First-principles data

According to PBE0-D3(BJ)//ωB97X-D3(BJ), the gas-phase dissociation IrCp(C2H4) → IrCp + C2H4 (remark: not checked against measurements) has a bond cleavage energy at 0 K of 3.02 eV. At the r²SCAN level, an In atom (bonded to 5 O; 2.59 Å from the defect) at interstitial H (charge +1; as a hydroxyl; nearest metals Zn at 2.1 Å, Zn at 2.4 Å, In at 2.6 Å, In at 2.7 Å and Zn at 2.7 Å) in amorphous ternary oxide containing indium and zinc in a mole ratio of 1 to 3 (remark: not checked against measurements; a learned potential made the glass; includes a lasting rearrangement of the glass; without the cell's charged background, about 0.2 eV higher per unit of positive charge; with the core hole its sign may differ) shows an initial-state In 1s core-level shift (CLS) from the mean In binding energy in the defect-free film of -0.02 eV and a ΔE_B(In 1s, initial state) with respect to the same site in the defect-free cell of 0.06 eV.